Computed values

According to HSE06@PBE, Ba2HfPbO6 (P4/mmm) has a theoretical smallest direct gap of 2.256 eV.
According to r²SCAN, Rb2PtC2 (P-3m1) (on the lattice of Cs2PtC2) (remark: doubtful) has a hole mass (harmonic mean over directions) of 0.439 m_e.
According to PBEsol, ordered Sn0.4375Si0.5625 (R3m) ((0001)-plane biaxial strain: -1.5%) has a theoretical band gap of 0.00 eV.
At the PBE+U level, ScMnWO6 (C2/c) shows a net moment of 0.44 μB per atom.